DFT results

rev-vdW-DF2 run on chalcopyrite CdSiAs2 in I-42d, #122 finished: magnetic moment = 0.00 Bohr magnetons per atom
r2SCAN+rVV10 run on Hg3ZnS4 in P-43m finished: average volume per atom = 23.9 Å³/atom
r²SCAN run on YHfN2 in R-3m, dilute Bi solute finished: solution enthalpy ΔH_sol of bismuth = 4.84 eV, enthalpy of solution of Bi at saturation = 5.00 eV, misfit volume of Bi = 5.0 Å^3
RPBE run on Zn2Pd2Ba in I4/mmm, #139, (103) slab finished: hydrogen adsorption energy calculated with the RPBE functional = -0.31 eV